Relaxed structures from a DFT study of N on Si's site at the C core of the basal 90° Shockley partial in SiC (P63mc)

They can include metastable forms and reference structures, such as a clean host or a free molecule. Learned potentials proposed many of the starting structures, and made any amorphous part.

The defect in the dipole's cell (C448NSi447, net moment 1 μB), relaxed in r2SCAN:
896
Lattice="19.5527 -20.1928 -1.5565 17.7566 20.1928 1.5522 0 0 12.3107" pbc="T T T"
C 10.455 -2.933 -0.106
C 17.581 -17.964 -0.013
Si 19.372 -17.342 -0.008
C 19.455 -15.449 -0.01
Si 15.939 -14.793 -0.011
Si 21.244 -14.824 -0.011
C 15.968 -12.902 -0.011
C 21.283 -12.921 -0.014
Si 14.204 -12.271 -0.011
Si 19.512 -12.287 -0.012
Si 24.854 -12.313 -0.022
C 14.201 -10.396 -0.012
C 19.519 -10.395 -0.013
C 24.866 -10.4 -0.016
Si 12.425 -9.782 -0.012
Si 17.741 -9.764 -0.012
Si 23.084 -9.757 -0.014
Si 28.433 -9.763 -0.017
C 12.405 -7.905 -0.018
C 17.718 -7.871 -0.013
C 23.075 -7.845 -0.012
C 28.442 -7.833 -0.01
Si 8.877 -7.353 -0.022
Si 14.166 -7.278 -0.013
Si 19.488 -7.24 -0.012
Si 24.857 -7.199 -0.01
Si 30.235 -7.207 -0.017
C 8.87 -5.504 -0.032
C 14.122 -5.401 -0.014
C 19.433 -5.35 -0.012
C 24.828 -5.287 -0.005
C 30.262 -5.289 -0.021
Si 5.418 -4.81 0
Si 10.573 -4.819 -0.033
Si 15.867 -4.746 -0.012
Si 21.199 -4.706 -0.012
Si 32.083 -4.689 -0.01
Si 26.618 -4.619 0.03
C 5.506 -2.925 0.004
C 15.761 -2.854 -0.006
C 21.082 -2.811 -0.014
C 32.165 -2.783 -0.015
Si 3.804 -2.238 0.023
Si 13.974 -2.248 -0.011
Si 19.262 -2.197 -0.01
Si 24.64 -2.116 0.01
Si 30.377 -2.108 -0.028
C 13.779 -0.363 0.012
C 19.054 -0.312 -0.008
C 36.015 -0.303 -0.004
Si 11.984 0.223 0.045
C 26.563 -2.684 0.091
C 4.064 -0.346 0.076
Si 5.943 0.241 0.132
Si 27.17 0.537 0.371
Si 9.378 0.137 1.174
Si 25.078 0.534 1.403
C 8.966 2.061 1.393
C 20.233 -17.98 1.535
C 22.121 -15.467 1.529
C 16.806 -15.431 1.528
Si 23.921 -14.853 1.52
Si 18.585 -14.808 1.527
C 13.325 -12.88 1.528
C 18.622 -12.911 1.526
C 23.954 -12.941 1.52
Si 16.855 -12.279 1.526
Si 22.179 -12.296 1.524
C 11.547 -10.407 1.527
C 16.857 -10.396 1.525
C 22.19 -10.395 1.525
C 27.54 -10.411 1.521
Si 9.771 -9.806 1.528
Si 15.082 -9.772 1.526
Si 20.407 -9.762 1.526
Si 25.76 -9.756 1.523
C 9.76 -7.942 1.52
C 15.059 -7.889 1.523
C 20.389 -7.862 1.527
C 25.762 -7.833 1.528
Si 11.514 -7.3 1.516
Si 16.82 -7.254 1.525
Si 22.166 -7.226 1.527
Si 27.549 -7.189 1.533
C 6.232 -5.491 1.536
C 11.478 -5.42 1.504
C 16.766 -5.369 1.525
C 22.117 -5.331 1.528
C 27.557 -5.269 1.546
Si 8.006 -4.936 1.51
Si 13.219 -4.776 1.513
Si 18.522 -4.725 1.527
Si 23.891 -4.676 1.531
Si 29.385 -4.656 1.533
C 13.1 -2.889 1.498
C 18.405 -2.832 1.528
C 23.774 -2.782 1.534
C 29.456 -2.759 1.534
Si 11.305 -2.295 1.487
Si 16.601 -2.214 1.531
Si 21.936 -2.175 1.53
Si 33.12 -2.173 1.529
C 16.387 -0.329 1.548
C 21.691 -0.293 1.527
C 33.363 -0.28 1.502
Si 19.892 0.328 1.535
Si 35.164 0.337 1.526
Si 29.927 0.395 1.525
C 14.382 2.178 1.541
C 19.725 2.221 1.538
Si 10.747 2.739 1.501
Si 5.183 2.794 1.544
Si 16.154 2.822 1.539
Si 21.469 2.865 1.538
Si 31.859 2.895 1.545
C 10.685 4.647 1.524
C 5.25 4.694 1.534
C 16.068 4.712 1.539
C 21.396 4.749 1.545
C 31.921 4.782 1.544
Si 7.058 5.3 1.504
Si 12.467 5.31 1.534
Si 17.838 5.355 1.541
Si 28.426 5.46 1.549
C 7.078 7.224 1.523
C 12.443 7.222 1.538
C 17.798 7.251 1.543
C 23.118 7.282 1.549
C 28.425 7.324 1.544
Si 10.654 7.851 1.534
Si 16.013 7.87 1.542
Si 21.342 7.887 1.545
C 10.658 9.77 1.54
C 16.007 9.764 1.545
C 21.329 9.765 1.544
C 26.643 9.778 1.543
Si 14.23 10.401 1.544
Si 19.559 10.397 1.546
Si 24.866 10.383 1.546
C 24.863 12.249 1.546
C 14.253 12.308 1.547
C 19.574 12.288 1.549
Si 16.042 12.93 1.549
C 7.963 -3.163 1.584
C 2.893 -2.872 1.551
Si 6.362 -2.372 1.56
Si 27.662 -2.093 1.607
C 11.132 -0.416 1.565
C 1.348 -0.317 1.554
Si 3.156 0.301 1.571
Si 14.565 0.286 1.569
C 3.355 2.193 1.552
C 30.084 2.289 1.559
C 24.911 2.386 1.551
Si 26.663 2.991 1.603
C 26.665 4.847 1.575
Si 23.147 5.404 1.552
Si 26.65 7.917 1.551
Si 21.35 12.9 1.551
C 16.099 14.824 1.553
C 21.396 14.782 1.554
Si 17.896 15.45 1.555
C 18.011 17.346 1.56
Si 16.261 17.994 1.555
C 28.156 -0.239 1.737
C 6.743 -0.538 1.763
C 8.268 -0.555 2.467
Si 8.792 -2.374 2.945
C 14.118 -5.398 3.05
Si 24.681 -2.12 3.043
C 24.409 -0.238 3
C 30.821 -0.249 3.015
Si 22.553 0.359 3.046
Si 7.94 2.704 2.962
C 7.956 4.631 3.019
C 17.576 -17.964 3.067
Si 19.368 -17.341 3.071
C 19.453 -15.448 3.068
Si 15.949 -14.78 3.067
Si 21.242 -14.823 3.066
C 15.975 -12.894 3.067
C 21.282 -12.921 3.064
Si 14.206 -12.273 3.068
Si 19.51 -12.287 3.065
Si 24.856 -12.314 3.056
C 14.202 -10.398 3.066
C 19.519 -10.395 3.065
C 24.867 -10.401 3.062
Si 12.427 -9.785 3.062
Si 17.74 -9.765 3.065
Si 23.084 -9.757 3.064
Si 28.433 -9.762 3.063
C 12.407 -7.911 3.051
C 17.716 -7.872 3.064
C 23.075 -7.846 3.066
C 28.442 -7.832 3.073
Si 8.883 -7.36 3.067
Si 14.165 -7.276 3.057
Si 19.486 -7.241 3.065
Si 24.858 -7.201 3.067
Si 30.235 -7.207 3.075
C 8.882 -5.515 3.056
C 19.431 -5.352 3.066
C 24.831 -5.29 3.067
C 30.264 -5.29 3.084
Si 5.403 -4.824 3.082
Si 10.603 -4.827 3.05
Si 15.862 -4.743 3.059
Si 21.196 -4.708 3.066
Si 32.09 -4.697 3.076
Si 26.621 -4.622 3.075
C 5.471 -2.945 3.107
C 10.56 -2.934 3.052
C 15.745 -2.851 3.057
C 21.076 -2.816 3.066
C 32.186 -2.802 3.081
C 26.571 -2.689 3.078
Si 3.774 -2.249 3.099
Si 13.944 -2.247 3.055
Si 19.258 -2.199 3.067
Si 30.415 -2.112 3.071
C 3.97 -0.351 3.116
C 13.684 -0.366 3.12
C 19.043 -0.315 3.066
C 36.003 -0.302 3.077
Si 5.764 0.231 3.148
Si 0.506 0.321 3.096
Si 17.244 0.312 3.076
Si 32.566 0.361 3.053
C 6.068 2.124 3.066
C 11.659 2.117 3.073
C 17.07 2.205 3.075
C 22.354 2.246 3.079
C 32.711 2.256 3.077
C 27.527 2.377 3.149
Si 2.489 2.829 3.094
Si 13.451 2.781 3.079
Si 18.825 2.843 3.075
Si 24.071 2.929 3.101
Si 34.486 2.872 3.078
Si 29.277 3 3.094
C 13.376 4.679 3.075
C 18.741 4.73 3.079
C 24.03 4.8 3.102
C 29.3 4.852 3.084
Si 9.759 5.272 3.058
Si 15.156 5.334 3.079
Si 20.5 5.373 3.082
Si 25.783 5.445 3.109
Si 31.07 5.438 3.082
C 9.758 7.203 3.071
C 15.122 7.238 3.081
C 20.463 7.262 3.084
C 25.769 7.311 3.094
Si 7.979 7.859 3.066
Si 13.333 7.858 3.079
Si 18.683 7.878 3.083
Si 23.993 7.902 3.089
Si 29.31 7.921 3.083
C 13.332 9.766 3.082
C 18.672 9.765 3.084
C 23.981 9.767 3.085
Si 11.553 10.417 3.08
Si 16.899 10.399 3.084
Si 22.207 10.384 3.087
C 11.569 12.342 3.084
C 16.92 12.297 3.087
C 22.207 12.258 3.09
Si 23.977 12.849 3.087
Si 18.701 12.918 3.089
Si 13.368 12.951 3.085
C 18.756 14.807 3.093
C 13.414 14.851 3.087
Si 20.542 15.427 3.096
Si 15.225 15.467 3.091
C 15.332 17.366 3.092
Si 18.916 17.979 3.101
Si 11.806 0.219 3.166
Si 27.877 0.564 3.444
Si 8.339 0.205 4.285
C 8.053 -3.013 4.542
Si 29.971 0.541 4.473
C 8.797 2.075 4.495
C 20.233 -17.979 4.61
C 22.121 -15.465 4.604
C 16.804 -15.433 4.606
Si 23.921 -14.852 4.596
Si 18.584 -14.809 4.607
C 13.323 -12.888 4.607
C 18.622 -12.912 4.605
C 23.954 -12.94 4.596
Si 16.855 -12.279 4.606
Si 22.179 -12.296 4.601
C 11.551 -10.408 4.604
C 16.857 -10.395 4.605
C 22.19 -10.395 4.603
C 27.539 -10.413 4.598
Si 9.773 -9.814 4.608
Si 15.081 -9.77 4.603
Si 20.408 -9.761 4.604
Si 25.761 -9.756 4.601
C 9.767 -7.956 4.601
C 15.056 -7.886 4.599
C 20.391 -7.86 4.604
C 25.76 -7.831 4.606
Si 11.523 -7.32 4.591
Si 16.818 -7.253 4.601
Si 22.168 -7.223 4.605
Si 27.544 -7.18 4.612
C 6.255 -5.467 4.613
C 11.502 -5.456 4.579
C 16.764 -5.368 4.599
C 22.123 -5.325 4.605
C 27.535 -5.245 4.625
Si 8.018 -4.875 4.577
Si 13.241 -4.795 4.596
Si 18.52 -4.725 4.602
Si 23.902 -4.669 4.604
Si 29.34 -4.605 4.609
C 2.885 -2.867 4.641
C 13.175 -2.916 4.598
C 18.401 -2.833 4.602
C 23.807 -2.767 4.597
C 29.338 -2.631 4.606
Si 11.409 -2.362 4.612
Si 6.373 -2.306 4.628
Si 16.598 -2.217 4.6
Si 21.947 -2.173 4.599
Si 33.132 -2.174 4.612
C 1.36 -0.317 4.645
C 16.399 -0.331 4.611
C 21.692 -0.293 4.576
C 33.364 -0.282 4.608
Si 14.589 0.285 4.623
Si 19.89 0.328 4.596
Si 35.162 0.337 4.62
Si 25.118 0.386 4.599
C 3.369 2.188 4.637
C 14.396 2.179 4.611
C 19.72 2.22 4.612
C 24.958 2.285 4.632
C 30.142 2.391 4.622
Si 10.682 2.683 4.588
Si 5.204 2.779 4.627
Si 16.16 2.824 4.613
Si 21.462 2.865 4.615
Si 31.892 2.937 4.618
C 10.655 4.617 4.604
C 5.257 4.684 4.613
C 16.072 4.713 4.616
C 21.393 4.75 4.621
C 31.941 4.81 4.619
Si 7.065 5.289 4.583
Si 12.452 5.294 4.611
Si 17.84 5.356 4.618
Si 23.14 5.415 4.629
Si 28.426 5.448 4.632
C 7.081 7.218 4.601
C 12.436 7.214 4.615
C 17.8 7.251 4.621
C 23.114 7.289 4.628
C 28.426 7.317 4.625
Si 10.653 7.852 4.611
Si 16.014 7.87 4.619
Si 21.339 7.888 4.625
Si 26.651 7.914 4.63
C 10.658 9.771 4.617
C 16.008 9.765 4.622
C 21.325 9.763 4.627
C 26.644 9.773 4.622
Si 14.23 10.404 4.621
Si 19.556 10.395 4.625
Si 24.866 10.378 4.625
C 24.864 12.244 4.624
C 14.252 12.311 4.624
C 19.568 12.284 4.629
Si 16.042 12.93 4.626
Si 21.343 12.894 4.629
C 16.097 14.825 4.63
C 21.383 14.774 4.635
Si 17.894 15.451 4.633
C 18.007 17.349 4.64
Si 16.256 17.995 4.634
Si 27.38 -2.065 4.673
C 6.594 -0.407 4.689
Si 3.179 0.297 4.671
Si 26.669 2.973 4.676
C 26.663 4.834 4.651
C 11.022 -0.532 4.82
C 26.894 -0.233 4.798
C 9.485 -0.554 5.505
Si 8.979 -2.384 5.988
C 17.581 -17.964 6.143
Si 19.372 -17.342 6.148
C 19.456 -15.448 6.146
Si 15.939 -14.793 6.145
Si 21.244 -14.824 6.144
C 15.969 -12.903 6.144
C 21.283 -12.921 6.142
Si 14.205 -12.272 6.144
Si 19.511 -12.287 6.143
Si 24.854 -12.313 6.135
C 14.203 -10.398 6.143
C 19.519 -10.395 6.142
C 24.866 -10.401 6.14
Si 12.427 -9.787 6.143
Si 17.74 -9.763 6.143
Si 23.084 -9.757 6.142
Si 28.433 -9.763 6.138
C 12.409 -7.914 6.138
C 17.716 -7.87 6.141
C 23.075 -7.846 6.144
C 28.442 -7.833 6.145
Si 8.882 -7.354 6.133
Si 14.167 -7.28 6.141
Si 19.486 -7.24 6.142
Si 24.857 -7.199 6.145
Si 30.235 -7.207 6.138
C 8.89 -5.506 6.112
C 14.126 -5.403 6.139
C 19.431 -5.35 6.142
C 30.262 -5.289 6.135
Si 10.643 -4.886 6.135
Si 5.41 -4.814 6.149
Si 15.87 -4.747 6.141
Si 21.197 -4.706 6.142
Si 32.083 -4.69 6.146
C 10.657 -3.056 6.135
C 15.772 -2.856 6.144
C 21.081 -2.811 6.139
C 32.166 -2.783 6.141
Si 13.989 -2.253 6.141
Si 19.259 -2.198 6.141
Si 30.377 -2.108 6.127
C 19.053 -0.313 6.145
C 24.232 -0.261 6.102
C 30.644 -0.216 6.08
Si 22.488 0.35 6.126
Si 32.499 0.372 6.126
C 11.691 2.122 6.13
C 22.345 2.245 6.15
Si 7.955 2.721 6.084
Si 13.467 2.795 6.143
C 7.96 4.642 6.121
Si 9.761 5.28 6.139
C 9.76 7.208 6.149
Si 7.979 7.859 6.144
C 24.828 -5.287 6.15
Si 26.618 -4.619 6.185
C 5.492 -2.929 6.161
C 26.563 -2.684 6.246
Si 3.795 -2.239 6.181
Si 24.64 -2.116 6.166
C 13.785 -0.366 6.168
C 4.057 -0.346 6.23
C 36.015 -0.303 6.153
Si 11.993 0.232 6.206
Si 0.503 0.322 6.173
Si 17.239 0.31 6.154
C 6.102 2.139 6.182
C 17.067 2.203 6.155
C 32.699 2.257 6.156
C 27.515 2.354 6.228
Si 2.487 2.832 6.17
Si 18.824 2.84 6.154
Si 24.065 2.934 6.154
Si 29.268 2.948 6.176
Si 34.482 2.869 6.159
C 13.383 4.688 6.15
C 18.74 4.728 6.158
C 24.028 4.802 6.16
C 29.293 4.821 6.17
Si 15.161 5.338 6.153
Si 20.5 5.372 6.161
Si 25.782 5.442 6.183
Si 31.063 5.426 6.16
C 15.124 7.24 6.157
C 20.463 7.26 6.164
C 25.769 7.31 6.171
Si 13.335 7.859 6.154
Si 18.683 7.877 6.162
Si 23.993 7.901 6.168
Si 29.311 7.922 6.16
C 13.334 9.764 6.158
C 18.672 9.764 6.164
C 23.982 9.766 6.165
Si 11.556 10.413 6.158
Si 16.898 10.399 6.163
Si 22.21 10.388 6.165
C 11.575 12.331 6.163
C 16.918 12.297 6.166
C 22.215 12.267 6.166
Si 13.37 12.948 6.165
Si 18.699 12.918 6.168
Si 23.989 12.862 6.163
C 13.42 14.848 6.17
C 18.753 14.808 6.173
Si 20.538 15.429 6.176
Si 15.228 15.466 6.171
C 15.34 17.364 6.175
Si 18.912 17.98 6.186
Si 5.933 0.241 6.276
Si 27.17 0.537 6.526
Si 9.413 0.212 7.337
C 8.08 -3.028 7.537
Si 8.033 -4.874 7.631
Si 25.078 0.534 7.558
C 8.974 2.097 7.559
C 20.234 -17.98 7.69
C 22.121 -15.467 7.685
C 16.806 -15.431 7.683
Si 23.921 -14.854 7.676
Si 18.585 -14.807 7.683
C 13.325 -12.879 7.684
C 18.622 -12.911 7.682
C 23.954 -12.941 7.675
Si 16.856 -12.279 7.682
Si 22.179 -12.296 7.68
C 11.547 -10.404 7.685
C 16.858 -10.396 7.681
C 22.19 -10.395 7.681
C 27.54 -10.411 7.676
Si 9.77 -9.802 7.688
Si 15.082 -9.773 7.682
Si 20.407 -9.761 7.681
Si 25.761 -9.756 7.679
C 9.761 -7.934 7.682
C 15.059 -7.89 7.68
C 20.389 -7.861 7.682
C 25.762 -7.833 7.683
Si 11.527 -7.321 7.684
Si 16.82 -7.255 7.681
Si 22.165 -7.226 7.682
Si 27.549 -7.189 7.689
C 6.261 -5.453 7.686
C 11.51 -5.461 7.681
C 16.767 -5.369 7.682
C 22.116 -5.331 7.683
C 27.557 -5.269 7.701
Si 13.241 -4.785 7.677
Si 18.523 -4.725 7.682
Si 23.89 -4.676 7.686
Si 29.385 -4.656 7.688
C 2.913 -2.87 7.723
C 13.175 -2.894 7.681
C 18.409 -2.833 7.683
C 23.773 -2.782 7.689
C 29.455 -2.759 7.689
Si 6.386 -2.357 7.698
Si 11.409 -2.306 7.656
Si 16.608 -2.216 7.686
Si 21.935 -2.175 7.684
Si 33.12 -2.173 7.685
C 11.16 -0.419 7.725
C 1.352 -0.318 7.712
C 16.393 -0.331 7.702
C 21.69 -0.293 7.682
C 33.363 -0.28 7.658
Si 3.159 0.299 7.729
Si 14.574 0.285 7.723
Si 19.891 0.328 7.69
Si 35.165 0.337 7.682
Si 29.927 0.395 7.68
C 3.358 2.192 7.71
C 14.384 2.178 7.694
C 19.724 2.22 7.693
C 30.083 2.289 7.714
C 24.911 2.386 7.707
Si 5.187 2.793 7.7
Si 10.758 2.758 7.661
Si 16.155 2.822 7.694
Si 21.468 2.864 7.693
Si 31.858 2.895 7.7
C 5.252 4.694 7.691
C 10.691 4.659 7.68
C 16.068 4.712 7.694
C 21.396 4.749 7.701
C 26.665 4.847 7.731
C 31.921 4.782 7.699
Si 7.06 5.299 7.663
Si 12.471 5.316 7.69
Si 17.838 5.355 7.697
Si 23.147 5.403 7.708
Si 28.426 5.46 7.705
C 7.08 7.223 7.681
C 12.445 7.226 7.693
C 17.798 7.251 7.7
C 23.118 7.282 7.707
C 28.426 7.325 7.7
Si 10.655 7.852 7.691
Si 16.013 7.87 7.698
Si 21.342 7.887 7.703
Si 26.65 7.916 7.708
C 10.658 9.771 7.696
C 16.007 9.765 7.701
C 21.329 9.765 7.704
C 26.643 9.776 7.702
Si 14.23 10.402 7.699
Si 19.558 10.396 7.703
Si 24.867 10.383 7.703
C 24.865 12.25 7.701
C 14.253 12.309 7.704
C 19.573 12.287 7.706
Si 16.042 12.93 7.706
Si 21.348 12.898 7.705
C 16.099 14.824 7.71
C 21.391 14.78 7.71
Si 17.896 15.45 7.714
C 18.012 17.346 7.725
Si 16.262 17.994 7.716
Si 27.661 -2.093 7.763
Si 26.663 2.991 7.758
C 6.745 -0.52 7.905
C 28.156 -0.239 7.893
C 8.272 -0.515 8.594
Si 8.838 -2.333 9.05
Si 7.952 2.7 9.128
C 17.576 -17.963 9.222
Si 19.368 -17.341 9.226
C 19.453 -15.448 9.223
Si 15.949 -14.78 9.223
Si 21.242 -14.823 9.221
C 15.975 -12.894 9.222
C 21.282 -12.921 9.219
Si 14.207 -12.273 9.224
Si 19.51 -12.287 9.221
Si 24.856 -12.315 9.212
C 14.203 -10.399 9.222
C 19.519 -10.395 9.221
C 24.867 -10.401 9.217
Si 12.428 -9.786 9.224
Si 17.74 -9.765 9.221
Si 23.084 -9.757 9.219
Si 28.433 -9.762 9.218
C 12.412 -7.915 9.222
C 17.716 -7.872 9.22
C 23.075 -7.846 9.221
C 28.442 -7.832 9.228
Si 8.88 -7.321 9.217
Si 14.169 -7.28 9.218
Si 19.486 -7.241 9.221
Si 24.858 -7.201 9.222
Si 30.235 -7.207 9.231
C 8.877 -5.451 9.204
C 14.126 -5.403 9.217
C 19.431 -5.351 9.222
C 24.83 -5.29 9.223
C 30.263 -5.29 9.24
Si 5.432 -4.808 9.242
Si 10.621 -4.82 9.196
Si 15.869 -4.745 9.222
Si 21.196 -4.708 9.222
Si 32.089 -4.697 9.231
Si 26.621 -4.621 9.23
C 10.595 -2.928 9.179
C 15.769 -2.852 9.225
C 21.076 -2.816 9.223
C 32.185 -2.802 9.236
C 26.571 -2.689 9.233
Si 13.982 -2.246 9.226
Si 19.259 -2.199 9.224
Si 24.681 -2.12 9.198
Si 30.414 -2.111 9.226
C 19.044 -0.315 9.223
C 36.005 -0.302 9.233
C 24.409 -0.238 9.155
C 30.821 -0.248 9.171
Si 17.246 0.311 9.232
Si 22.552 0.359 9.202
Si 32.565 0.361 9.209
C 6.076 2.126 9.224
C 11.668 2.117 9.23
C 17.07 2.204 9.23
C 22.354 2.246 9.235
C 32.711 2.256 9.233
Si 2.49 2.829 9.25
Si 13.457 2.782 9.235
Si 18.825 2.843 9.23
Si 34.486 2.872 9.233
Si 29.277 3 9.249
C 7.961 4.627 9.183
C 13.379 4.681 9.23
C 18.741 4.73 9.235
C 29.3 4.853 9.239
Si 9.762 5.274 9.216
Si 15.158 5.335 9.234
Si 20.501 5.374 9.239
Si 31.07 5.439 9.238
C 9.759 7.204 9.228
C 15.123 7.239 9.236
C 20.463 7.263 9.241
Si 7.979 7.859 9.223
Si 13.334 7.86 9.235
Si 18.684 7.879 9.239
Si 23.994 7.905 9.246
Si 29.309 7.923 9.24
C 13.332 9.766 9.238
C 18.673 9.766 9.241
C 23.984 9.772 9.243
Si 11.553 10.418 9.236
Si 16.9 10.4 9.24
Si 22.212 10.392 9.242
C 11.569 12.342 9.24
C 16.922 12.298 9.244
C 22.219 12.272 9.244
Si 18.704 12.919 9.246
Si 23.992 12.872 9.239
Si 13.368 12.951 9.241
C 13.414 14.851 9.243
Si 15.225 15.467 9.247
C 15.332 17.366 9.25
C 5.569 -2.933 9.28
Si 3.827 -2.25 9.265
C 3.985 -0.352 9.273
C 13.707 -0.365 9.277
Si 5.774 0.236 9.304
Si 11.832 0.216 9.314
Si 0.509 0.321 9.253
C 27.527 2.377 9.304
Si 24.07 2.929 9.256
C 24.03 4.8 9.258
Si 25.782 5.445 9.265
C 25.769 7.312 9.251
C 18.761 14.81 9.252
Si 20.55 15.429 9.254
Si 18.927 17.978 9.265
Si 27.876 0.565 9.599
Si 8.346 0.179 10.411
Si 29.971 0.541 10.628
C 11.488 -5.427 10.749
Si 11.427 -2.358 10.735
C 21.692 -0.293 10.732
C 8.815 2.039 10.666
Si 10.693 2.675 10.746
Si 7.066 5.287 10.741
C 20.232 -17.978 10.764
Si 22.039 -17.36 10.767
C 22.12 -15.465 10.758
C 16.804 -15.433 10.762
Si 23.92 -14.852 10.751
Si 18.584 -14.809 10.763
C 13.321 -12.886 10.763
C 18.622 -12.912 10.761
C 23.954 -12.94 10.751
Si 16.855 -12.279 10.762
Si 22.178 -12.296 10.757
C 11.547 -10.405 10.762
C 16.857 -10.395 10.761
C 22.19 -10.395 10.758
C 27.539 -10.413 10.753
Si 9.771 -9.802 10.76
Si 15.082 -9.771 10.76
Si 20.408 -9.761 10.759
Si 25.761 -9.756 10.757
C 9.761 -7.936 10.751
C 15.058 -7.887 10.759
C 20.391 -7.86 10.76
C 25.76 -7.831 10.761
Si 11.519 -7.302 10.753
Si 16.821 -7.254 10.759
Si 22.168 -7.223 10.76
Si 27.544 -7.18 10.767
C 6.29 -5.426 10.773
C 16.767 -5.369 10.76
C 22.123 -5.325 10.761
C 27.534 -5.245 10.78
Si 8.062 -4.803 10.765
Si 13.24 -4.795 10.756
Si 18.522 -4.725 10.761
Si 23.902 -4.669 10.76
Si 29.339 -4.605 10.765
C 2.906 -2.865 10.79
C 8.233 -2.882 10.771
C 13.18 -2.918 10.758
C 18.406 -2.833 10.764
C 23.807 -2.767 10.752
C 29.338 -2.631 10.761
Si 6.46 -2.276 10.84
Si 16.606 -2.216 10.766
Si 21.947 -2.173 10.755
Si 33.131 -2.174 10.766
Si 27.379 -2.064 10.828
C 6.61 -0.391 10.85
C 1.367 -0.317 10.8
C 16.404 -0.33 10.771
C 33.363 -0.281 10.763
Si 3.187 0.296 10.828
Si 14.596 0.288 10.782
Si 19.891 0.328 10.752
Si 35.162 0.338 10.774
Si 25.118 0.386 10.754
C 3.371 2.187 10.791
C 14.4 2.181 10.769
C 19.72 2.22 10.768
C 24.958 2.285 10.787
C 30.142 2.392 10.778
Si 5.205 2.778 10.784
Si 16.163 2.825 10.769
Si 21.462 2.865 10.771
Si 31.892 2.938 10.774
Si 26.669 2.973 10.832
C 10.657 4.612 10.76
C 5.258 4.684 10.769
C 16.073 4.714 10.772
C 21.393 4.75 10.776
C 26.663 4.834 10.806
C 31.94 4.811 10.775
Si 12.453 5.293 10.767
Si 17.841 5.357 10.774
Si 23.14 5.417 10.784
Si 28.426 5.45 10.788
C 7.081 7.216 10.757
C 12.436 7.213 10.771
C 17.8 7.252 10.777
C 23.114 7.291 10.783
C 28.425 7.319 10.781
Si 10.653 7.851 10.767
Si 16.014 7.871 10.775
Si 21.34 7.893 10.781
Si 26.65 7.917 10.786
C 10.658 9.77 10.773
C 16.008 9.766 10.778
C 21.329 9.771 10.782
C 26.642 9.778 10.778
Si 14.23 10.404 10.777
Si 19.559 10.399 10.781
Si 24.869 10.391 10.78
C 14.253 12.311 10.78
C 19.577 12.29 10.784
C 24.869 12.264 10.779
Si 16.043 12.931 10.782
Si 21.354 12.904 10.785
C 16.099 14.826 10.785
C 21.405 14.786 10.791
Si 17.897 15.452 10.789
C 18.012 17.35 10.797
Si 16.259 17.995 10.79
C 11.04 -0.541 10.941
C 26.893 -0.233 10.954
C 9.503 -0.728 11.545
N 9.167 -2.208 11.813
C 30.644 -0.216 12.235
Si 7.955 2.706 12.241
C 24.233 -0.262 12.258
Si 0.503 0.322 12.325
Si 17.239 0.312 12.313
Si 22.489 0.35 12.282
Si 32.499 0.372 12.281
C 6.101 2.138 12.34
C 11.694 2.115 12.285
C 17.068 2.204 12.311
C 22.345 2.246 12.305
C 32.699 2.258 12.311
Si 13.467 2.793 12.299
Si 18.825 2.841 12.31
Si 24.065 2.934 12.31
Si 29.268 2.948 12.332
Si 34.482 2.869 12.315
C 7.961 4.633 12.275
C 13.382 4.686 12.306
C 18.741 4.729 12.313
C 24.028 4.803 12.315
C 29.293 4.821 12.325
Si 9.76 5.275 12.294
Si 15.16 5.338 12.309
Si 20.501 5.373 12.316
Si 25.782 5.443 12.338
Si 31.063 5.428 12.316
C 9.759 7.205 12.304
C 15.124 7.239 12.312
C 20.463 7.262 12.318
C 25.769 7.311 12.326
Si 7.979 7.859 12.299
Si 13.334 7.857 12.309
Si 18.683 7.879 12.317
Si 23.993 7.904 12.321
Si 29.309 7.924 12.317
C 13.334 9.763 12.313
C 18.673 9.766 12.318
C 23.984 9.771 12.318
Si 11.556 10.413 12.313
Si 16.899 10.4 12.317
Si 22.216 10.397 12.32
C 11.575 12.331 12.318
C 16.921 12.299 12.32
C 22.228 12.282 12.322
Si 13.37 12.948 12.32
Si 18.703 12.92 12.322
Si 24.006 12.886 12.321
C 13.42 14.848 12.324
C 18.76 14.811 12.326
Si 20.548 15.431 12.331
Si 15.228 15.466 12.325
C 15.338 17.365 12.328
Si 18.925 17.98 12.337
C 27.515 2.354 12.383
